Calculated properties

| crystal | space group | case | method | remark | result |
|---|---|---|---|---|---|
| trigonal HfMgN₂ | #156 | -1% (112̄0) biaxial strain | r²SCANh | - | calculated band gap 3.5 eV |
| tetragonal NiPt₂W₃ | #123 | - | LDA | - | bulk modulus 339 GPa |
| Hf3Cr2In3 | Immm | spins ferromagnetic | vdW-DF-cx | - | density of states within about 0.4 eV of the Fermi level 0.871 states/eV per atom; spin polarisation near the Fermi level -18.48 %; largest spin moment on one atom 1.970 μB |
| Cu3TeF8 | C222 | - | MS1 | - | density of states within about 0.4 eV of the Fermi level 0.437 states/eV per atom; spin polarisation near the Fermi level -40.22 %; largest spin moment on one atom 0.313 μB |
| trigonal GeGaSbSe | #156 | - | HSE06+D3(BJ) | - | mean electron effective mass 0.10 electron masses |
| orthorhombic Ti₅Co₆Ta | #65 | - | SevenNet-l3i5 (machine-learned potential) | - | volume 13 Å³ per atom |
| orthorhombic Ru₅V | #65 | - | GGA-PBEsol | - | density 11.55 g/cm³; mean distance to the nearest neighbour 2.641 Å; lattice constant a 3.752 Å; lattice constant b 11.38 Å; lattice constant c 3.744 Å; mean distance from the Ru site to its 12 nearest neighbours 2.660 Å |
| tetragonal InRhFeHf | #111 | - | r²SCAN | - | formation energy -0.4 eV per atom |
| cubic Fe₇MnTa₄Hf₄ | #215 | - | GGA-PBEsol | - | net magnetic moment 0.2 μB per atom |
| rhombohedral Pb₂RuCaO₆ | #148 | - | mBEEF | - | density of states within about 0.2 eV of the Fermi level 0.209 states/eV per atom; spin polarisation near the Fermi level 95.17 %; largest spin moment on one atom 1.552 μB |
| tetragonal Co₂Rh₂Y₄BC | #139 | -1% [001] uniaxial strain | SevenNet-l3i5 (machine-learned potential) | - | volume 18 Å³ per atom |
| NiAgIr3 | Cm | - | GGA-PBEsol | - | volume 14 Å³ per atom |
| orthorhombic PbNi₈Gd₂Ge | #71 | - | HSE06 | doubtful: it includes the strain energy of another functional's geometry | formation energy -0.3 eV per atom |
| Pt2CuAl | P2/m | - | r²SCAN | - | lattice constant a 4.401 Å; lattice constant b 2.863 Å; lattice constant c 4.827 Å; density 14.07 g/cm³; mean distance to the nearest neighbour 2.613 Å; β of the conventional cell 111.2 ° |
| trigonal BiCa₂I | #156 | - | SCAN | doubtful | hole mass (harmonic mean over directions) 0.669 m_e |
| SrIn | Cmcm | - | HSE06 | - | volume 36 Å³ per atom |
| monoclinic C₅H₅FAtN | #11 | - | r²SCAN+D4 | doubtful | mean electron effective mass 2.12 electron masses |
| trigonal Zn₂Au₂Ca₃Sb₄ | #164 | +1.2% (0001) biaxial strain | GGA-PBEsol | - | density of states within about 0.4 eV of the Fermi level 0.141 states/eV per atom; energy relative to the unstrained cell 2.813 meV/atom; mean in-plane stress, positive in tension 1.572 GPa |
| Pd2Sn3 | P-3m1 | on the lattice of Pd2In3 | LDA | - | density of states within about 0.2 eV of the Fermi level 0.448 states/eV per atom |
| trigonal Ni₂Ru₅Si₂Ge₂ | #156 | - | mBEEF | - | density of states within about 0.4 eV of the Fermi level 0.698 states/eV per atom |
| rhombohedral ZnPb₃STe₃ | #160 | at the lattice parameters of Cd₃ZnSTe₃ | r²SCAN | doubtful: a control may not isolate what it is meant to, or may not be quite as described | onset of strong absorption (10 per μm) 0.870 eV; reflectance at 589 nm 41.09 %; refractive index at 589 nm 3.650; extinction coefficient at 589 nm 1.778; refractive index at 193 nm 1.071; extinction coefficient at 193 nm 2.156 |
| trigonal Sn₃S₅Se | #156 | - | r²SCAN+D3(BJ) | - | formation energy -0.2 eV per atom |
| Sc2Y2GaN5 | R-3m | - | r²SCAN | - | formation energy -1.6 eV per atom |
| Ti3NbCu2 | P4/mmm | - | PET-OMat-S (machine-learned potential) | - | shear modulus (Hill average) 22.92 GPa; Young's modulus (Hill average) 64.71 GPa; elastic constant C11 137.9 GPa; elastic constant C12 133.4 GPa; elastic constant C13 102.6 GPa; elastic constant C33 147.3 GPa |